First-principles data

formula & case & functional & remark & log10(k$_{f}$/s⁻¹) at 200 °C & log10(k$_{f}$/s⁻¹) at 300 °C & log10(k$_{f}$/s⁻¹) at 400 °C \\
\hline
CH$_{3}$CH(CH$_{3}$)OH(ads) → CH$_{3}$CH(CH$_{2}$)OH(ads) + H(ads) on Mo(110) at a Cl precoverage of 8.0 nm⁻² & 1.12 nm² of surface per periodic cell & harmonic transition-state theory on RPBE//rev-vdW-DF2 & the layer rearranges into a higher form than its reference, and a lower one may exist; the barrier may be too high, as the path starts above the reactants' lowest state; may be too fast, as any rise to the separated fragments isn't counted; the reactant is unbound in this method, so this means little & -8.2 & -4.6 & -2.1 \\
the reaction HCOOH* → CHOH* + O* on Ru(0001) precovered with 1.3 chd per nm² & 1.59 nm² cell, chd: 1,3-cyclohexadiene & harmonic transition-state theory on optB88-vdW//rev-vdW-DF2 & the same calculation in rev-vdW-DF2 missed its lab check on clean surfaces' barriers; the search may have missed a lower arrangement of the layer & 5.3 & 6.5 & 7.4 \\
the reaction Ir(cod)(Cp)* → Ir(Cp)* + cod* on Ir(211) precovered with 5.5 H per nm² & 1.82 nm² cell, cod: 1,5-cyclooctadiene & harmonic transition-state theory on optB88-vdW//rev-vdW-DF2 & the same calculation in rev-vdW-DF2 missed its lab check on clean surfaces' barriers; an adsorbate's ring lies on the surface, and has nearly left its metal; the barrier may be far too high, as the path may not begin at the reactant's lowest pose; DFT didn't follow the whole path; may be too fast, as any rise to the separated fragments isn't counted & 1.4 & 4.0 & 5.8 \\
reaction Rh(MeCp)(chd)* → Rh(MeCp)* + chd* on Rh(211) precovered with 11.2 H per nm² & 1.78 nm² cell, chd: 1,3-cyclohexadiene & harmonic transition-state theory on r²SCAN+rVV10//rev-vdW-DF2 & the same calculation in rev-vdW-DF2 missed its lab check on clean surfaces' barriers; an adsorbate's ring lies on the surface, and has nearly left its metal; DFT didn't follow the whole path; an earlier saddle may be higher; the slab's lower magnetic state isn't used; may be too fast, as any rise to the separated fragments isn't counted & 3.4 & 4.9 & 6.1 \\